Simulation summary

[TPSS] RbK2Tl3I6 (No. 12): energy of mixing from RbTlI2 and KTlI2 in the R-3m structure = 0.813 meV/atom